{"compound": "single-layer CuSbP2S6 with the CuInP2S6 structure", "system": "in a form with the mobile ion in the middle plane, moved towards the phosphorus, on the polar form's lattice", "method": "GGA-PBEsol", "remark": "not checked against measurements", "total energy referenced to the polar configuration [meV per 10-atom cell]": 181.36}
{"compound": "single-layer CuBiP2S6 with the CuInP2S6 structure", "system": "without the polar distortion, lattice held at that of the polar form", "method": "r2SCAN+rVV10", "remark": "not checked against measurements", "total energy referenced to the polar configuration [meV per 10-atom cell]": 249.23}